Simulation summary

monoclinic HfO2 (P2_1/c, monoclinic), complex formed by C replacing O and Lu replacing Hf, charge +3, on the O site with 3 Hf at 2.04 to 2.14 Å | r2SCAN meta-GGA (remark: such values missed their lab check) | O 1s XPS binding energy shift from the pristine host (initial-state approximation, one atom 1.2 Å away from the defect center): 0.74 eV | O 1s XPS binding energy shift from the pristine host (initial-state approximation, one atom 2.0 Å away from the defect center): 0.43 eV | O 1s XPS binding energy shift from the pristine host (initial-state approximation, one atom 2.2 Å away from the defect center): 0.28 eV | initial-state O 1s core-level binding-energy shift relative to the perfect crystal (single atom 2.8 Å from the defect center, lower value of the 2 inequivalent sites at that distance): 0.39 eV | initial-state chemical shift of the oxygen 1s binding energy, referenced to the perfect lattice, for the atom with the higher value of 2 distinct kinds lying 2.8 Å from the centre of the defect: 0.78 eV | O 1s XPS binding energy shift from the pristine host (initial-state approximation, one atom 3.0 Å away from the defect center): 0.26 eV